Simulation summary

HfPtPd₂ (space group #123); r2SCAN-L; density of states N(E) averaged over approximately EF ± 0.4 eV: 0.374 states/eV per atom
AgCu₂AlS₄ (space group #121), Cd-on-Al substitution, on 1 of 4 sublattice sites; SOGGA11; density of states N(E) averaged over approximately EF ± 0.4 eV: 0.699 states/eV per atom
CuGa₄ (space group #152); DFT (PBEsol); density of states N(E) averaged over approximately EF ± 0.4 eV: 0.329 states/eV per atom
TiPtSi₂ (space group #31), Ga-on-Si substitution (next to 4 Pt, 3 Si and 3 Ti), on 1 of 16 sublattice sites; r2SCAN+D3(BJ)-ATM; density of states N(E) averaged over approximately EF ± 0.4 eV: 0.421 states/eV per atom
TiCu2 (space group Cmcm), (100) surface, 7.9 Å film; HISS; density of states N(E) averaged over approximately EF ± 0.4 eV: 0.631 states/eV per atom
CrRhPtPd (space group #99), vanadium-on-Cr substitution, on 1 of 8 sublattice sites; HSE06 hybrid DFT; density of states N(E) averaged over approximately EF ± 0.4 eV: 0.503 states/eV per atom; spin polarisation near the Fermi level: 0.90 %; net spin magnetic moment per cell: 1.254 μ_B; highest spin moment of any atom: 3.022 μ_B
Mo₂Re₂S₅Te₃ (space group #6), neutral vacancy on the Re sublattice (4-fold site), 48 atoms per supercell; optB88-vdW; density of states N(E) averaged over approximately EF ± 0.4 eV: 0.364 states/eV per atom
Ca₂Ni₂GaC (space group #71), neutral Ca interstitial, 24 atoms per supercell; HSE06 hybrid DFT; density of states N(E) averaged over approximately EF ± 0.4 eV: 0.293 states/eV per atom
Ga₃Al₃N₄P₂ (space group #156), neutral Ga-on-P antisite defect (site 1 of 2), 36 atoms per supercell; r2SCAN+D3(BJ)-ATM; density of states N(E) averaged over approximately EF ± 0.4 eV: 0.078 states/eV per atom
V6MoMn (space group Cmmm); AM05; density of states N(E) averaged over approximately EF ± 0.4 eV: 1.164 states/eV per atom
NbS (space group #156), Mn-on-Nb substitution, on 1 of 18 sublattice sites; r2SCAN meta-GGA; density of states N(E) averaged over approximately EF ± 0.4 eV: 0.555 states/eV per atom; spin polarisation near the Fermi level: -3.60 %; net spin magnetic moment per cell: 3.38 μ_B; highest spin moment of any atom: 3.959 μ_B
V₃Mo₄ (space group #148), Hf-on-Mo substitution (next to 2 Mo and 6 V), on 1 of 16 sublattice sites; r2SCAN+SOC; density of states N(E) averaged over approximately EF ± 0.4 eV: 0.799 states/eV per atom
Sr₂AuIn₃ (space group #8), neutral vacancy on the Au sublattice, 24 atoms per supercell; r2SCAN meta-GGA; density of states N(E) averaged over approximately EF ± 0.4 eV: 0.440 states/eV per atom
LaRu₂Ga₂B (space group #123), Cd-on-Ga substitution, on 1 of 8 sublattice sites; HSE06 hybrid DFT; density of states N(E) averaged over approximately EF ± 0.4 eV: 0.272 states/eV per atom
ZrNiInSe₃ (space group #63), neutral vacancy on the Ni sublattice, 36 atoms per supercell; HISS; density of states N(E) averaged over approximately EF ± 0.4 eV: 0.288 states/eV per atom
YAuBi₂ (space group #123), neutral Au-on-Bi antisite defect, 32 atoms per supercell; r2SCAN meta-GGA; density of states N(E) averaged over approximately EF ± 0.4 eV: 0.424 states/eV per atom
Hf₂ZrTiN₄ (space group #123), O-on-N substitution (next to 4 Hf and 2 Zr), on 1 of 16 sublattice sites; r2SCAN meta-GGA; density of states N(E) averaged over approximately EF ± 0.4 eV: 0.380 states/eV per atom
BaCa₄Mg (space group #123), Ag-on-Mg substitution, on 1 of 4 sublattice sites; r2SCAN-L; density of states N(E) averaged over approximately EF ± 0.4 eV: 1.205 states/eV per atom
HfPt4Se10 (space group P-3m1), neutral Se vacancy (site 1 of 5), 45-atom cell; rVV10; density of states N(E) averaged over approximately EF ± 0.4 eV: 0.296 states/eV per atom
Pd₅Te (space group #12); DFT (PBEsol); density of states N(E) averaged over approximately EF ± 0.4 eV: 0.632 states/eV per atom; G_Hill: 41.04 GPa; polycrystalline Young's modulus (Hill): 113.7 GPa; Poisson's ratio (Voigt–Reuss–Hill average): 0.386; vL (polycrystal): 4.359 km/s; shear sound speed (polycrystalline): 1.881 km/s
NbRh₂Pd (space group #123), Au-on-Pd substitution, on 1 of 8 sublattice sites; DFT-LDA; density of states N(E) averaged over approximately EF ± 0.4 eV: 0.634 states/eV per atom
MoRh₃Al₂ (space group #123); WC; density of states N(E) averaged over approximately EF ± 0.4 eV: 0.455 states/eV per atom
Ba2RhPdGa (space group P4/nmm), Rb substituting for Ba (10-fold site), 12.5% Rb; v2-sregTM; density of states N(E) averaged over approximately EF ± 0.4 eV: 0.481 states/eV per atom
MoBr₂Cl₂ (space group #12); optB86b-vdW; density of states N(E) averaged over approximately EF ± 0.4 eV: 0.503 states/eV per atom; spin polarisation near the Fermi level: 29.47 %; highest spin moment of any atom: 0.605 μ_B